First-principles data

[ωB97M-V//ωB97X-D3(BJ)] the gas-phase dissociation SiH3SiH⁻ → Si(SiH3)⁻ + H (remark: not checked against measurements): dissociation energy at 0 K = 3.11 eV
[ωB97M-V//ωB97X-D3(BJ)] the gas-phase dissociation SiH2(NEt2)2⁺ → SiH(NEt2)2 + H⁺ (remark: not checked against measurements): dissociation energy at 0 K = 9.93 eV
[ωB97M-V//ωB97X-D3(BJ)] gas-phase dissociation Hf(OiPr)3⁺ → Hf(OiPr)2⁺ + OiPr (remark: not checked against measurements): dissociation energy at 0 K = 5.27 eV
[ωB97M-V//ωB97X-D3(BJ)] CH2 + CH⁺ product channel in the gas-phase dissociation of C2H3⁺, parent molecule: vinyl radical (remark: not checked against measurements): dissociation energy at 0 K = 9.26 eV
[ωB97M-V//ωB97X-D3(BJ)] removal of one neutral fluorine atom from SnFI⁺ in vacuum to leave SnI⁺ (remark: not checked against measurements): dissociation energy at 0 K = 2.87 eV
[ωB97M-V//ωB97X-D3(BJ)] RuBr2 + CO⁺ product channel in the gas-phase dissociation of RuBr2(CO)⁺ (remark: not checked against measurements; a ground state's spin is unsure): dissociation energy at 0 K = 6.36 eV
[ωB97M-V//ωB97X-D3(BJ)] the gas-phase dissociation AlMe2(iBu)⁻ → AlMe(iBu)⁻ + CH3 (remark: not checked against measurements; the ion is at best metastable): dissociation energy at 0 K = 2.47 eV
[ωB97M-V//ωB97X-D3(BJ)] gas-phase dissociation GaCl2(OtBu)⁻ → GaCl2 + OtBu⁻ (remark: not checked against measurements): dissociation energy at 0 K = 3.43 eV
[ωB97M-V//ωB97X-D3(BJ)] unimolecular decomposition of isolated Ga(SiH3)⁺ to SiH3 and Ga⁺ (remark: not checked against measurements): dissociation energy at 0 K = 0.78 eV
[ωB97M-V//ωB97X-D3(BJ)] gas-phase dissociation Si(NMe2)2(OH)⁺ → Si(NMe2)2 + OH⁺ (remark: not checked against measurements): dissociation energy at 0 K = 11.01 eV
[ωB97M-V//ωB97X-D3(BJ)] gas-phase dissociation SiMeI⁺ → SiI⁺ + CH3 (remark: not checked against measurements): dissociation energy at 0 K = 1.89 eV
[ωB97M-V//ωB97X-D3(BJ)] dissociation of Se(SiH3)⁻ into Se⁻ and SiH3 in the gas phase (remark: not checked against measurements): dissociation energy at 0 K = 3.80 eV
[ωB97M-V//ωB97X-D3(BJ)] cleavage of free OsF4⁺ into OsF3 and F with the charge retained on the F fragment (remark: not checked against measurements; a ground state's spin is unsure): dissociation energy at 0 K = 10.30 eV
[ωB97M-V//ωB97X-D3(BJ)] the gas-phase dissociation NiOBr⁺ (rearranged) → NiO + Br⁺ (remark: not checked against measurements): dissociation energy at 0 K = 4.84 eV
[ωB97M-V//ωB97X-D3(BJ)] gas-phase dissociation MoCp2(NH2)2⁺ (rearranged) → MoCp(NH2)2⁺ + Cp (remark: not checked against measurements; a ground state's spin is unsure): dissociation energy at 0 K = 2.38 eV
[ωB97M-V//ωB97X-D3(BJ)] gas-phase dissociation RhCp(C2H4)2⁺ → RhCp(C2H4) + C2H4⁺ (remark: not checked against measurements): dissociation energy at 0 K = 5.04 eV
[ωB97M-V//ωB97X-D3(BJ)] gas-phase dissociation InMe(nBu)⁻ → InMe + nBu⁻ (remark: not checked against measurements): dissociation energy at 0 K = 2.24 eV
[ωB97M-V//ωB97X-D3(BJ)] gas-phase decomposition of the RhCl(PF3)⁻ anion to PF3⁻ and neutral RhCl (remark: not checked against measurements): dissociation energy at 0 K = 5.04 eV
[ωB97M-V//ωB97X-D3(BJ)] the gas-phase dissociation AlCl2(OiPr)⁻ → AlCl2 + OiPr⁻ (remark: not checked against measurements): dissociation energy at 0 K = 4.03 eV
[ωB97M-V//ωB97X-D3(BJ)] bond cleavage in gaseous WOBr⁻ yielding WO⁻ and a neutral Br atom (remark: not checked against measurements; a ground state's spin is unsure): dissociation energy at 0 K = 4.71 eV
[ωB97M-V//ωB97X-D3(BJ)] bond cleavage in gaseous SbH2⁻ yielding SbH⁻ and a neutral H atom (remark: not checked against measurements): dissociation energy at 0 K = 2.69 eV
[ωB97M-V//ωB97X-D3(BJ)] cleavage of free AlF(NH2)⁺ into Al(NH2) and F with the charge retained on the F fragment (remark: not checked against measurements): dissociation energy at 0 K = 14.70 eV
[ωB97M-V//ωB97X-D3(BJ)] removal of one neutral hydrogen atom from CF3CH2OCF2CHF2⁺ in vacuum to leave CHF2CF2OCHCF3⁺, parent molecule: 1,1,2,2-tetrafluoroethyl 2,2,2-trifluoroethyl ether (remark: not checked against measurements): dissociation energy at 0 K = 1.48 eV
[ωB97M-V//ωB97X-D3(BJ)] bond cleavage in gaseous MoF2Cl4⁻ yielding MoFCl4⁻ and a neutral F atom (remark: not checked against measurements; far from the other functionals): dissociation energy at 0 K = 3.63 eV
[ωB97M-V//ωB97X-D3(BJ)] gas-phase dissociation SiH2(OMe2)⁺ → SiH2⁺ + Me2O (remark: not checked against measurements): dissociation energy at 0 K = 2.94 eV
[ωB97M-V//ωB97X-D3(BJ)] I⁺ loss from the rearranged gas-phase CBr3I⁺ ion to give CBr3 (remark: not checked against measurements; the ion is at best metastable): dissociation energy at 0 K = 2.43 eV
[ωB97M-V//ωB97X-D3(BJ)] gas-phase fragmentation of precursor ion C2H5F⁺ to product ion CH2F⁺ and neutral CH3, parent molecule: fluoroethane (remark: not checked against measurements): dissociation energy at 0 K = 1.56 eV
[ωB97M-V//ωB97X-D3(BJ)] gas-phase dissociation InH2(NEtMe)⁻ → InH(NEtMe)⁻ + H (remark: not checked against measurements): dissociation energy at 0 K = 1.87 eV
[ωB97M-V//ωB97X-D3(BJ)] the gas-phase dissociation Zn(OiPr)2⁻ → Zn(OiPr) + OiPr⁻ (remark: not checked against measurements): dissociation energy at 0 K = 2.34 eV
[ωB97M-V//ωB97X-D3(BJ)] gas-phase dissociation Co(allyl)(CO)2⁺ → Co(allyl)(CO) + CO⁺ (remark: not checked against measurements; the double hybrid and the other functionals disagree): dissociation energy at 0 K = 8.97 eV
[ωB97M-V//ωB97X-D3(BJ)] the gas-phase dissociation ReO2F3⁺ → ReO2F2 + F⁺ (remark: not checked against measurements): dissociation energy at 0 K = 8.60 eV
[ωB97M-V//ωB97X-D3(BJ)] gas-phase dissociation Zr(OiPr)⁻ → Zr⁻ + OiPr (remark: not checked against measurements; an atom's spin-orbit lowering may be too small): dissociation energy at 0 K = 4.88 eV